Calculated properties

formula; system; theory; remark; result
t-phase HfO2 (space group P42/nmc) with 12.5 cation% Al and 6.25 cation% Mo; fully relaxed, single Hf26Al4Mo2O64 SQS; r2SCAN meta-GGA; "not checked against measurements; the tetragonal cell is distorted, and is tetragonal only on average"; computed band gap (counting any defect levels) 2.5 eV
bilayer of GaSe-type Ga2SSe (Se-Ga-Ga-S from the bottom) on ZrS2 in AbC BaaB stacking; stacking sequence read from the bottom up, capital letters denote anions, lattice-matched by strain; HSE06 on r²SCAN+rVV10 geometries; not checked against measurements; computed band gap 1.2 eV
GaN:Zn,Hf (16.7 and 16.7 cat%, respectively), layered hexagonal structure with the layers fixed flat; 0% biaxial strain relative to the wurtzite phase's (0001) plane, one Ga32Zn8Hf8N48 SQS cell; HSE06 on r²SCAN+rVV10 geometries; this method missed its lab check; computed band gap (counting any defect levels) 2.6 eV
lanthanum and phosphorus co-doped HfO2, antipolar orthorhombic phase (Pbca), at 6.25% and 6.25% of cation sites, respectively; fully relaxed, single Hf28La2P2O64 SQS; r2SCAN meta-GGA; not checked against measurements; computed band gap (counting any defect levels) 4.4 eV
Zr-substituted wurtzite AlN (cation-site fraction 6.25%) with compensating cation vacancies (cation-site fraction 2.08%); (0001)-oriented film at -3% biaxial strain, single Al44Zr3N48 special quasirandom structure, lowest unconstrained polarization-switching path found for 48 formula units; HSE06 on r²SCAN+rVV10 geometries; -; computed band gap (at the transition state) 4.2 eV
w-Al0.75Sc0.25N:(Si,C) with Si substituting 4.17% of cations and C substituting 4.17% of anions; 0 GPa, one Al34Sc12Si2C2N46 quasirandom supercell, lowest of the unconstrained ferroelectric switching paths found, 48 formula units; HSE06 on r²SCAN+rVV10 geometries; -; computed band gap (at the transition state) 3.9 eV
a bilayer of WSSe (S-W-Se from the bottom) on WSSe (Se-W-S from the bottom) in AbA BcB stacking; at +4% biaxial strain, sites lettered from the bottom, anions in capitals; HSE06 on r²SCAN+rVV10 geometries; not checked against measurements; computed band gap 0.8 eV
Pca2₁ Hf0.5Zr0.5O2:N (3.12% anion-site substitution, 1.56% of O sites vacant for charge compensation); on a (001) polar-phase template at -2% epitaxial strain, in its own energetically favored orientation, one Hf16Zr16O61N2 quasirandom configuration; DFT-LDA; not checked against measurements; computed band gap (counting any defect levels) 3.3 eV
layered hexagonal (held flat) GaN with Ca on 8.33% of the cation sites and Zr on 8.33% of the cation sites; clamped to the wurtzite phase's (0001) plane at +2% biaxial strain, one quasi-random Ga40Ca4Zr4N48 cell; DFT (PBEsol); the same calculation in HSE06 missed its lab check; computed band gap (counting any defect levels) 1.3 eV
bilayer of MoSiGeN4 (N-Si-N-Mo-N-Ge-N from the bottom) on MoSi2N4 in AbBcBbA BcCaCcB stacking; stacking sequence read from the bottom up, capital letters denote anions, lattice-matched by strain; rev-vdW-DF2 with spin-orbit coupling; not checked against measurements; computed band gap 1.4 eV
wurtzite GaN with Zn on 16.7% of the cation sites and Si on 16.7% of the cation sites; (0001) film at -2% biaxial strain, one quasi-random Ga32Zn8Si8N48 cell, uniform polarization reversal through the layered hexagonal structure; HSE06 on r²SCAN+rVV10 geometries; -; computed band gap (at the transition state) 2.7 eV
layered hexagonal BeO with buckling suppressed by constraint; fully relaxed cell; HSE06 on r²SCAN+rVV10 geometries; this method missed its lab check; computed band gap 7.8 eV
Mn-doped wurtzite ZnO with Mn on 8.33% of cation sites; σ = 0, Zn44Mn4O48 SQS (one configuration), homogeneous P reversal, wurtzite → h-BN-like → inverted wurtzite; HSE06 on r²SCAN+rVV10 geometries; a structure has almost no gap, so the k-mesh may be too coarse; computed band gap (at the transition state) 1.4 eV
Ga/Lu co-substituted wurtzite AlN with cation-site fractions of 4.17% Ga and 4.17% Lu; σ = 0, Al44Ga2Lu2N48 SQS (one configuration), homogeneous P reversal, wurtzite → h-BN-like → inverted wurtzite; HSE06 on r²SCAN+rVV10 geometries; -; computed band gap (at the transition state) 4.3 eV
yttrium and tungsten co-doped Hf0.5Zr0.5O2, antipolar orthorhombic phase (Pbca), at 6.25% and 3.12% of cation sites, respectively; fully relaxed, single Zr15Hf14Y2WO64 SQS; HSE06 on r²SCAN+rVV10 geometries; not checked against measurements; computed band gap (counting any defect levels) 4.0 eV
centrosymmetric tetragonal P42/nmc Hf0.5Zr0.5O2 with Se on 6.25% of the anion positions; fully relaxed, single Hf16Zr16O60Se4 SQS; HSE06 on r²SCAN+rVV10 geometries; "not checked against measurements; the tetragonal cell is distorted, and is tetragonal only on average"; computed band gap (counting any defect levels) 2.9 eV
5-layer stack of H-MoTe2 in AbA BcB CaC BcB AbA stacking; stacking listed bottom to top, anions in uppercase; HSE06 on r²SCAN+rVV10 geometries; not checked against measurements; computed band gap 1.3 eV
Sc,Cl-codoped t-ZrO2 (P42/nmc) with 3.12% Sc on the cation sublattice and 1.56% Cl on the anion sublattice; fully relaxed, single Zr31ScO63Cl SQS; HSE06 on r²SCAN+rVV10 geometries; not checked against measurements; computed band gap (counting any defect levels) 5.5 eV